Relaxed structures from a DFT study of these cases:
- N on O's site with added H near the interface of amorphous Al2O3 on ZnO(11-20)
- N on O's site near the interface of amorphous Al2O3 on ZnO(11-20)

They can include metastable forms and reference structures, such as a clean host or a free molecule. Learned potentials proposed many of the starting structures, and made any amorphous part.

A periodic cell (Al50HNO138Zn64, charge +2), relaxed in r2SCAN:
254
Lattice="11.2082 0 0 0 10.4233 0 0 0 24.4161" pbc="T T T"
Zn 7.508 2.68 0.269
O 3.924 7.179 0.522
O 9.653 1.76 0.594
Zn 3.812 5.179 0.603
O 7.55 10.067 0.602
Zn 9.539 10.221 0.585
Zn 1.852 2.636 0.796
O 1.856 4.633 0.759
O 7.554 4.575 0.777
O 9.454 7.285 0.85
Zn 1.969 7.918 0.758
Zn 7.624 7.947 0.811
Zn 3.731 0.093 0.916
O 3.768 2.099 0.851
Zn 9.305 5.257 0.929
O 1.987 9.814 0.855
O 6.7 2.097 2.21
Zn 4.805 7.832 2.244
Zn 6.71 0.141 2.3
Zn 10.327 2.548 2.257
O 4.717 4.676 2.286
Zn 6.613 5.242 2.275
O 4.857 9.821 2.337
Zn 1.006 0.003 2.368
O 1.017 1.986 2.396
Zn 4.86 2.708 2.393
O 10.396 4.543 2.38
O 1.107 7.207 2.438
O 6.666 7.226 2.365
Zn 10.462 7.837 2.429
O 10.36 9.796 2.353
Zn 1.025 5.253 2.456
Zn 3.883 0.016 3.94
O 3.887 2 3.95
O 9.456 1.993 3.938
Zn 7.598 2.653 3.854
O 7.572 4.628 3.921
Zn 3.856 5.262 3.947
O 3.898 7.238 3.908
O 7.596 9.82 3.911
Zn 9.46 0.017 3.964
Zn 2.009 2.603 3.98
O 2.011 4.583 4.002
Zn 9.451 5.199 3.992
O 9.473 7.181 4.006
Zn 7.611 7.836 3.971
Zn 2.032 7.864 4.023
O 2.006 9.836 3.994
Zn 6.688 0.009 5.541
O 6.698 1.99 5.509
Zn 10.418 2.598 5.545
O 4.814 4.609 5.549
Zn 6.677 5.245 5.539
Zn 4.827 7.832 5.545
O 4.824 9.807 5.542
Zn 1.057 0.006 5.598
O 1.077 1.98 5.604
Zn 4.832 2.627 5.556
O 10.419 4.577 5.586
Zn 1.073 5.209 5.614
O 1.091 7.19 5.624
O 6.696 7.218 5.612
Zn 10.426 7.809 5.602
O 10.4 9.792 5.585
Zn 7.669 2.59 7.105
O 7.653 4.568 7.111
Zn 3.867 10.416 7.138
O 9.52 1.936 7.182
O 3.9 1.969 7.157
Zn 2.031 2.594 7.214
O 2.027 4.57 7.21
Zn 3.878 5.22 7.171
Zn 9.517 5.196 7.225
O 3.915 7.195 7.179
O 9.501 7.178 7.226
Zn 2.037 7.797 7.242
Zn 7.636 7.814 7.239
O 2.007 9.776 7.192
O 7.617 9.798 7.166
Zn 9.5 10.381 7.238
Zn 6.668 5.095 8.694
O 4.848 9.784 8.714
Zn 6.682 0.067 8.775
O 6.739 2.054 8.761
Zn 10.487 2.518 8.789
Zn 4.841 2.586 8.764
O 10.471 4.497 8.796
O 4.805 4.562 8.785
Zn 4.871 7.806 8.798
Zn 10.466 7.771 8.831
Zn 1.105 10.387 8.832
O 1.158 1.939 8.859
Zn 1.121 5.152 8.86
O 1.126 7.137 8.865
O 6.73 7.114 8.869
O 10.447 9.752 8.86
H 7.743 8.92 10.066
O 7.665 4.629 10.344
N 7.707 9.91 10.318
Zn 3.897 10.376 10.336
O 3.983 1.931 10.382
O 9.608 1.915 10.446
Zn 7.733 2.553 10.381
Zn 3.901 5.149 10.429
O 9.605 6.999 10.41
O 3.962 7.127 10.403
O 2.056 9.708 10.385
Zn 2.112 2.546 10.496
O 2.037 4.536 10.478
Zn 9.648 4.969 10.504
Zn 7.689 6.956 10.548
Zn 2.086 7.742 10.47
Zn 9.598 10.325 10.588
O 4.931 9.714 11.867
O 6.803 1.834 12.023
O 1.344 1.764 12.147
Zn 10.679 2.346 12.052
Zn 4.888 2.465 12.06
O 10.569 4.318 12.097
O 4.865 4.487 12.07
Zn 6.741 4.956 12.126
Zn 10.469 7.603 12.082
Zn 4.872 7.726 12.05
Zn 6.818 10.183 12.087
Zn 1.181 5.09 12.232
O 1.229 7.147 12.23
O 10.557 9.587 12.187
Zn 1.226 10.224 12.152
O 6.704 6.981 12.278
O 8.059 4.075 13.116
O 8.11 9.211 13.143
O 9.216 6.467 13.152
O 2.702 9.386 13.187
O 9.326 1.491 13.411
O 3.762 1.586 13.379
Al 7.783 2.4 13.425
O 2.472 4.15 13.381
O 3.764 6.766 13.388
Al 4.181 10.306 13.48
Al 3.995 5.012 13.602
Al 7.871 7.523 13.587
Al 2.303 7.743 13.58
Al 9.691 4.803 13.659
Al 2.208 2.376 13.786
Al 9.612 9.915 13.902
O 5.638 9.963 14.337
O 0.577 2.849 14.354
O 0.211 5.534 14.353
O 11.119 0.235 14.608
O 6.805 1.983 14.814
O 4.934 4.207 14.84
O 9.934 8.294 14.813
Al 10.405 1.92 14.856
O 9.53 3.684 15.087
O 1.379 8.113 15.088
Al 11.166 7.059 15.171
Al 1.279 4.327 15.304
O 7.516 7.306 15.325
Al 6.814 0.255 15.373
O 8.57 10.361 15.498
O 2.461 0.356 15.695
O 2.745 5.534 15.687
Al 1.012 9.849 15.721
O 2.529 2.969 15.751
Al 6.176 3.21 15.945
Al 3.794 4.14 16.25
O 6.879 4.849 16.248
O 4.969 7.715 16.31
Al 8.969 7.774 16.277
Al 6.293 6.514 16.427
O 10.141 1.796 16.614
O 10.306 6.641 16.647
Al 9.972 3.554 16.799
Al 3.181 1.496 16.855
O 4.664 2.671 16.916
O 0.37 4.347 16.886
O 6.326 0.063 17.042
Al 3.44 6.739 16.97
Al 9.451 0.162 17.092
O 11.105 9.721 17.208
O 7.284 2.738 17.352
O 4.558 5.371 17.45
Al 5.026 9.115 17.625
O 1.733 6.816 17.723
O 8.709 8.793 17.671
O 3.937 0.059 17.852
Al 7.43 4.574 17.914
Al 0.188 5.905 17.991
O 7.205 6.586 17.994
Al 7.014 1.25 18.22
O 9.197 4.429 18.155
O 2.148 1.606 18.416
O 3.888 7.879 18.409
O 8.666 0.73 18.622
O 2.777 4.162 18.857
Al 7.588 8.09 18.873
Al 11.116 9.04 18.87
Al 4.501 4.506 19.032
Al 1.322 3.052 19.094
O 10.694 7.316 19.126
Al 2.366 7.66 19.147
O 6.146 9.112 19.139
Al 2.831 0.154 19.195
O 6.259 4.179 19.226
O 1.641 9.254 19.312
O 10.86 2.391 19.365
O 0.394 4.758 19.42
Al 9.969 3.954 19.751
O 6.279 1.479 19.91
Al 9.675 1.265 20.084
O 10.388 9.957 20.204
O 8.64 2.785 20.329
Al 5.721 10.262 20.443
Al 6.957 3.135 20.508
O 2.173 6.655 20.494
O 8.151 7.732 20.503
Al 9.802 6.967 20.632
Al 2.306 4.816 20.66
O 3.914 10.316 20.659
O 4.178 4.742 20.778
O 1.767 3.042 20.868
O 9.47 5.24 20.908
O 6.864 4.387 21.801
O 11.016 7.628 21.783
O 6.632 9.657 21.84
O 1.369 0.178 22.05
O 10.121 1.187 21.987
Al 10.867 9.943 21.969
Al 5.268 5.092 22.097
O 5.443 6.853 22.148
Al 1.592 7.096 22.147
Al 7.09 7.79 22.113
Al 1.639 1.986 22.21
Al 3.128 10.123 22.33
O 1.819 5.274 22.366
Al 8.619 4.952 22.48
O 2.912 8.283 22.549
O 3.29 1.589 22.733
O 8.446 6.783 22.809
O 8.748 3.317 23.132
Al 10.103 2.286 23.374
Al 4.561 7.93 23.405
O 0.659 2.799 23.503
O 4.625 4.185 23.509
O 10.158 9.226 23.456
O 10.283 5.311 23.604
Al 10.211 7.362 23.553
O 4.5 9.821 23.579
Al 6.347 10.167 23.605
O 6.115 1.58 23.65
Al 4.545 2.41 23.673
Al 0.829 5.061 23.766
O 6.373 8.259 23.817
O 0.857 6.979 23.927

A periodic cell (Al50HNO138Zn64, charge +3, net moment 1 μB), relaxed in r2SCAN:
254
Lattice="11.2082 0 0 0 10.4233 0 0 0 24.4161" pbc="T T T"
Zn 7.535 2.56 0.336
O 3.925 7.164 0.515
O 9.598 1.774 0.58
Zn 3.808 5.166 0.617
O 7.551 10.07 0.606
Zn 9.541 10.217 0.591
Zn 1.857 2.622 0.801
O 1.858 4.621 0.759
O 9.453 7.276 0.839
Zn 1.972 7.911 0.758
Zn 7.628 7.95 0.819
O 1.992 9.807 0.832
Zn 3.734 0.078 0.943
O 3.772 2.084 0.86
O 7.628 4.472 0.851
Zn 9.346 5.26 0.94
O 6.687 2.055 2.226
Zn 4.804 7.797 2.243
Zn 6.7 0.101 2.319
Zn 10.325 2.521 2.262
O 4.726 4.643 2.287
Zn 6.607 5.207 2.285
O 6.669 7.181 2.342
O 10.364 9.778 2.337
O 1.008 1.956 2.382
Zn 4.848 2.672 2.42
O 10.405 4.515 2.382
O 1.108 7.18 2.424
Zn 10.468 7.82 2.426
O 4.855 9.784 2.356
Zn 1.019 10.392 2.367
Zn 1.033 5.23 2.468
O 9.445 1.95 3.925
Zn 7.587 2.601 3.871
O 7.567 4.583 3.909
O 3.899 7.189 3.897
O 7.597 9.767 3.904
O 3.877 1.949 3.97
Zn 2 2.555 3.971
O 2.011 4.535 4.002
Zn 3.854 5.215 3.957
Zn 9.45 5.158 3.995
O 9.47 7.136 3.985
Zn 2.035 7.822 4.012
Zn 7.609 7.787 3.961
O 2.017 9.79 3.995
Zn 3.888 10.389 3.975
Zn 9.462 10.396 3.959
O 6.676 1.937 5.514
Zn 10.405 2.546 5.532
Zn 6.657 5.18 5.54
Zn 4.818 7.782 5.531
Zn 6.68 10.383 5.524
O 1.064 1.924 5.589
Zn 4.808 2.557 5.589
O 4.799 4.536 5.556
O 10.41 4.523 5.585
Zn 1.065 5.16 5.608
O 1.087 7.138 5.607
O 6.679 7.152 5.588
Zn 10.424 7.759 5.582
O 10.426 9.738 5.564
O 4.812 9.758 5.605
Zn 1.079 10.373 5.603
Zn 7.625 2.554 7.111
O 7.617 4.524 7.129
O 3.888 7.104 7.144
O 7.659 9.716 7.108
O 3.878 1.909 7.218
O 9.477 1.894 7.162
Zn 2.006 2.549 7.18
O 2.002 4.519 7.221
Zn 3.87 5.119 7.184
Zn 9.489 5.136 7.21
O 9.496 7.113 7.2
Zn 2.023 7.741 7.215
Zn 7.632 7.737 7.198
O 2.013 9.724 7.237
Zn 9.523 10.343 7.188
Zn 3.856 10.37 7.198
Zn 4.867 7.583 8.742
O 4.995 9.618 8.7
Zn 6.847 10.412 8.722
O 1.08 1.902 8.81
O 6.687 1.919 8.752
Zn 4.811 2.506 8.835
Zn 10.412 2.501 8.76
O 4.808 4.493 8.818
O 10.421 4.467 8.819
Zn 1.065 5.146 8.831
Zn 6.689 5.077 8.756
O 1.095 7.125 8.849
Zn 10.431 7.715 8.802
Zn 1.087 10.354 8.841
O 6.753 7.068 8.865
O 10.416 9.703 8.854
H 4.954 9.659 9.7
N 7.744 9.569 10.215
Zn 2.035 2.615 10.341
O 7.638 4.437 10.329
O 9.495 1.782 10.39
Zn 7.631 2.466 10.379
O 9.558 7.012 10.417
O 3.9 7.053 10.355
Zn 2.074 7.749 10.414
O 3.904 1.964 10.507
O 1.979 4.566 10.471
Zn 9.512 5.032 10.472
Zn 3.877 5.087 10.451
Zn 7.686 7.632 10.506
O 1.918 9.716 10.49
Zn 9.603 10.247 10.546
Zn 3.539 0.137 11.095
O 5.119 9.528 11.335
Zn 10.505 2.404 11.931
O 1.183 1.8 11.984
Zn 6.792 5.059 12.009
Zn 4.875 7.696 11.957
O 6.747 1.807 12.08
O 10.516 4.354 12.072
O 4.888 4.546 12.113
Zn 10.45 7.58 12.062
Zn 4.885 2.556 12.159
Zn 1.118 5.182 12.206
O 6.739 7.036 12.231
O 1.22 7.226 12.223
O 10.418 9.573 12.212
Zn 1.038 10.238 12.237
Zn 6.475 10.245 12.451
O 8.026 4.126 13.118
O 9.225 6.522 13.214
O 7.981 9.294 13.21
O 2.748 9.497 13.15
O 2.473 4.232 13.29
O 9.322 1.532 13.405
O 3.58 1.652 13.366
Al 2.048 2.525 13.397
Al 7.772 2.45 13.427
O 3.784 6.838 13.371
Al 2.332 7.815 13.527
Al 3.988 5.079 13.645
Al 7.843 7.561 13.574
Al 9.668 4.835 13.652
Al 9.553 9.962 13.913
Al 3.728 0.119 14.229
O 0.232 5.547 14.337
O 5.444 10.163 14.324
O 0.641 2.875 14.361
O 11.169 0.278 14.548
O 6.807 2.015 14.816
Al 10.428 1.976 14.826
O 4.903 4.182 14.849
O 9.953 8.375 14.817
O 1.395 8.168 15.039
O 9.546 3.692 15.061
Al 11.166 7.09 15.122
O 7.517 7.374 15.325
Al 6.781 0.291 15.368
Al 1.29 4.331 15.363
O 8.553 10.413 15.505
O 2.785 5.555 15.628
O 2.612 0.296 15.652
Al 1.004 9.864 15.703
Al 6.18 3.248 15.941
O 2.453 3.032 16.039
O 6.861 4.897 16.243
Al 3.794 4.148 16.289
O 4.965 7.752 16.308
Al 8.987 7.828 16.266
Al 6.313 6.574 16.422
O 10.167 1.819 16.584
O 10.319 6.697 16.615
Al 9.942 3.575 16.794
O 4.705 2.661 16.917
O 0.311 4.405 16.873
O 6.305 0.083 17.032
Al 3.182 1.583 16.959
Al 3.447 6.754 16.961
Al 9.453 0.21 17.093
O 11.141 9.776 17.187
O 7.303 2.778 17.336
O 4.535 5.382 17.471
O 1.742 6.819 17.699
O 8.744 8.838 17.674
Al 5.019 9.133 17.663
O 3.918 0.078 17.872
Al 7.419 4.618 17.913
Al 0.175 5.93 17.974
O 7.209 6.636 17.989
O 9.181 4.465 18.15
Al 7.001 1.29 18.209
O 3.886 7.889 18.414
O 2.127 1.592 18.472
O 8.657 0.774 18.61
O 2.784 4.159 18.901
Al 7.61 8.133 18.876
Al 11.116 9.063 18.855
Al 1.312 3.071 19.12
Al 4.499 4.54 19.065
O 10.699 7.338 19.105
Al 2.359 7.649 19.144
O 6.157 9.144 19.142
Al 2.826 0.144 19.24
O 6.257 4.207 19.225
O 10.845 2.412 19.348
O 1.638 9.245 19.309
O 0.386 4.775 19.399
Al 9.967 3.979 19.738
O 6.275 1.506 19.904
Al 9.67 1.288 20.084
O 10.386 9.98 20.183
O 8.64 2.813 20.339
Al 6.955 3.16 20.508
O 2.171 6.65 20.494
O 8.166 7.757 20.501
Al 5.73 10.287 20.458
Al 9.816 6.99 20.619
Al 2.322 4.817 20.692
O 3.924 10.316 20.678
O 4.188 4.75 20.809
O 1.739 3.06 20.893
O 9.479 5.266 20.895
O 6.876 4.413 21.799
O 11.022 7.653 21.772
O 6.642 9.668 21.844
O 1.37 0.182 22.037
O 10.11 1.196 21.977
Al 10.865 9.949 21.957
Al 5.28 5.102 22.124
O 5.451 6.863 22.15
Al 1.593 7.104 22.149
Al 7.095 7.803 22.115
Al 1.641 1.985 22.223
O 1.831 5.286 22.383
Al 3.128 10.125 22.354
Al 8.629 4.974 22.457
O 2.912 8.286 22.553
O 3.293 1.593 22.74
O 8.451 6.79 22.807
O 8.737 3.33 23.115
Al 10.102 2.29 23.367
Al 4.562 7.932 23.411
O 10.148 9.24 23.445
O 0.651 2.778 23.516
O 4.649 4.182 23.528
Al 10.209 7.383 23.549
O 10.281 5.289 23.6
O 4.505 9.818 23.587
Al 6.347 10.165 23.611
O 6.124 1.573 23.651
Al 4.554 2.405 23.688
Al 0.833 5.072 23.776
O 6.382 8.261 23.82
O 0.839 6.982 23.923

A periodic cell (Al50HNO138Zn64, charge +3, net moment 1 μB), relaxed in r2SCAN:
254
Lattice="11.2082 0 0 0 10.4233 0 0 0 24.4161" pbc="T T T"
Zn 7.533 2.563 0.334
O 3.92 7.181 0.519
O 9.615 1.786 0.59
Zn 3.812 5.182 0.599
O 7.548 10.081 0.603
Zn 9.539 10.23 0.589
Zn 1.866 2.645 0.805
O 1.863 4.636 0.758
O 9.453 7.283 0.846
Zn 1.967 7.912 0.754
Zn 7.629 7.961 0.809
Zn 3.734 0.097 0.918
O 3.776 2.099 0.851
O 7.63 4.478 0.87
Zn 9.351 5.266 0.938
O 1.994 9.807 0.863
O 6.699 2.073 2.228
Zn 4.805 7.823 2.24
Zn 6.702 0.117 2.32
Zn 10.334 2.546 2.267
O 4.734 4.67 2.274
Zn 6.61 5.243 2.288
O 4.852 9.81 2.333
O 10.357 9.801 2.346
O 1.017 1.979 2.387
Zn 4.861 2.699 2.4
O 10.414 4.541 2.386
O 1.109 7.21 2.434
O 6.673 7.214 2.351
Zn 10.465 7.841 2.429
Zn 1.008 10.419 2.374
Zn 1.041 5.258 2.46
Zn 3.885 0.005 3.947
O 3.887 1.988 3.948
O 9.46 1.984 3.935
Zn 7.601 2.631 3.87
O 7.58 4.617 3.899
Zn 3.862 5.25 3.943
O 3.902 7.225 3.901
O 7.596 9.806 3.92
Zn 9.46 0.009 3.972
Zn 2.01 2.592 3.979
O 2.021 4.571 3.997
Zn 9.463 5.192 3.998
O 9.476 7.172 3.998
Zn 7.615 7.825 3.97
Zn 2.038 7.856 4.024
O 2.009 9.827 3.991
O 6.701 1.976 5.517
Zn 10.42 2.585 5.549
O 4.823 4.593 5.538
Zn 6.682 5.232 5.533
Zn 4.83 7.818 5.541
O 4.829 9.792 5.541
O 1.078 1.967 5.595
Zn 4.834 2.611 5.557
O 10.423 4.565 5.584
Zn 1.078 5.197 5.61
O 1.091 7.177 5.616
O 6.7 7.203 5.605
Zn 10.427 7.799 5.602
O 10.396 9.78 5.589
Zn 1.052 10.417 5.6
Zn 6.693 10.418 5.559
Zn 7.67 2.576 7.116
O 7.655 4.556 7.1
Zn 3.861 10.401 7.133
O 9.519 1.926 7.179
O 3.902 1.955 7.155
Zn 2.032 2.579 7.204
O 2.031 4.555 7.202
Zn 3.881 5.204 7.16
Zn 9.52 5.187 7.222
O 3.913 7.178 7.169
O 9.499 7.166 7.222
Zn 2.037 7.785 7.235
Zn 7.637 7.803 7.235
O 2.004 9.762 7.19
O 7.61 9.788 7.201
Zn 9.498 10.373 7.246
Zn 6.668 5.09 8.679
O 4.836 9.763 8.71
Zn 6.647 0.063 8.782
O 1.153 1.925 8.844
O 6.741 2.037 8.776
Zn 10.486 2.51 8.784
Zn 4.841 2.579 8.758
O 10.473 4.489 8.79
O 4.81 4.551 8.776
Zn 1.123 5.148 8.845
Zn 4.866 7.787 8.787
Zn 10.465 7.765 8.826
Zn 1.096 10.372 8.828
O 1.123 7.13 8.859
O 6.73 7.109 8.867
O 10.43 9.745 8.878
H 7.735 8.916 10.125
O 7.669 4.633 10.335
N 7.712 9.916 10.338
Zn 3.883 10.375 10.314
O 3.986 1.929 10.383
O 9.598 1.909 10.443
Zn 7.732 2.558 10.388
Zn 3.904 5.137 10.419
O 9.609 6.999 10.415
O 3.958 7.111 10.395
O 2.049 9.699 10.387
Zn 2.114 2.549 10.456
O 2.038 4.535 10.466
Zn 9.661 4.967 10.497
Zn 7.695 6.913 10.533
Zn 2.086 7.735 10.459
Zn 9.623 10.327 10.612
O 4.936 9.699 11.832
O 6.809 1.831 12.038
Zn 10.672 2.352 12.034
Zn 4.877 7.706 12.028
O 1.338 1.771 12.112
Zn 4.891 2.47 12.055
O 10.579 4.32 12.091
O 4.873 4.487 12.068
Zn 6.746 4.952 12.124
Zn 10.478 7.605 12.079
Zn 1.243 10.222 12.147
Zn 1.186 5.106 12.214
O 1.238 7.154 12.236
O 10.578 9.591 12.201
Zn 6.788 10.207 12.194
O 6.713 6.978 12.271
O 8.075 4.079 13.103
O 8.14 9.201 13.102
O 9.234 6.471 13.164
O 2.708 9.398 13.216
O 9.339 1.486 13.412
O 3.745 1.58 13.373
Al 7.801 2.41 13.434
O 2.484 4.161 13.355
O 3.776 6.773 13.393
Al 4.199 10.305 13.431
Al 4.005 5.018 13.597
Al 7.879 7.519 13.574
Al 2.312 7.746 13.587
Al 2.192 2.407 13.687
Al 9.706 4.803 13.655
Al 9.633 9.921 13.893
O 0.592 2.849 14.342
O 5.698 10.011 14.251
O 0.216 5.523 14.354
O 11.146 0.243 14.619
O 6.817 2.005 14.822
O 4.929 4.202 14.84
O 9.949 8.311 14.814
Al 10.419 1.925 14.857
O 9.537 3.675 15.079
O 1.381 8.102 15.097
Al 11.16 7.049 15.16
Al 1.275 4.317 15.316
O 7.518 7.327 15.315
Al 6.824 0.277 15.368
O 8.573 10.36 15.489
O 2.737 5.529 15.682
Al 0.983 9.814 15.748
O 2.458 0.305 15.815
O 2.524 2.958 15.777
Al 6.176 3.228 15.947
Al 3.791 4.148 16.25
O 6.877 4.867 16.242
O 4.965 7.733 16.301
Al 8.971 7.793 16.27
Al 6.294 6.535 16.416
O 10.137 1.796 16.614
O 10.296 6.646 16.64
Al 9.957 3.554 16.799
Al 3.176 1.54 16.892
O 4.667 2.691 16.938
O 0.357 4.345 16.888
O 6.31 0.077 17.027
Al 3.43 6.746 16.963
Al 9.438 0.169 17.096
O 11.085 9.72 17.221
O 7.282 2.753 17.353
O 4.549 5.385 17.447
Al 5.021 9.118 17.623
O 1.726 6.82 17.719
O 8.692 8.806 17.667
O 3.936 0.076 17.859
Al 7.423 4.599 17.912
Al 0.179 5.911 17.983
O 7.194 6.598 17.992
Al 7 1.263 18.215
O 9.187 4.438 18.155
O 2.15 1.621 18.445
O 3.873 7.897 18.397
O 8.652 0.742 18.625
O 2.768 4.176 18.86
Al 7.581 8.098 18.873
Al 11.107 9.052 18.884
Al 4.494 4.515 19.026
Al 1.309 3.071 19.103
O 10.687 7.329 19.121
Al 2.355 7.665 19.143
O 6.139 9.126 19.133
Al 2.821 0.161 19.21
O 6.253 4.194 19.222
O 1.633 9.261 19.316
O 10.848 2.4 19.368
O 0.381 4.77 19.416
Al 9.962 3.965 19.746
O 6.268 1.491 19.906
Al 9.662 1.277 20.085
O 10.379 9.972 20.215
O 8.632 2.799 20.348
Al 5.717 10.271 20.444
Al 6.944 3.146 20.499
O 2.168 6.665 20.494
O 8.145 7.737 20.505
Al 9.8 6.978 20.624
Al 2.31 4.828 20.663
O 3.91 10.322 20.662
O 4.177 4.748 20.776
O 1.754 3.062 20.876
O 9.465 5.253 20.901
O 6.861 4.405 21.793
O 11.006 7.622 21.787
O 6.627 9.662 21.839
O 10.105 1.21 21.997
Al 10.86 9.971 21.978
O 1.362 0.198 22.058
Al 5.262 5.104 22.093
O 5.436 6.864 22.149
Al 1.586 7.102 22.147
Al 7.083 7.799 22.112
Al 1.642 2.005 22.215
Al 3.122 10.134 22.333
O 1.828 5.285 22.371
Al 8.603 4.971 22.453
O 2.899 8.294 22.555
O 3.292 1.603 22.734
O 8.432 6.782 22.82
O 8.718 3.338 23.137
Al 10.1 2.312 23.375
Al 4.553 7.938 23.405
O 0.652 2.817 23.509
O 4.64 4.193 23.512
Al 10.21 7.373 23.549
O 10.156 9.238 23.457
O 10.279 5.295 23.604
O 4.495 9.827 23.577
Al 6.341 10.168 23.603
O 6.119 1.578 23.652
Al 4.553 2.417 23.673
Al 0.832 5.054 23.763
O 6.371 8.267 23.821
O 0.845 6.977 23.93
